* amorphous Al2O3 on an amorphous InGaZn4O7 substrate, added S atom (bonded to 3 O at 1.47 to 1.59 Å; 0.9 Å into the amorphous Al2O3 from the interface) at an O vacancy with added S (charge +6; 0.9 Å into the amorphous Al2O3 from the interface) in a stack: HSE06 (remark: one small model of the interface; includes a wider rearrangement of the stack; an unsure alignment; atoms move off their sites; the passivant doesn't stay bonded at the defect) q_S (IAO, ground state) 1.66 e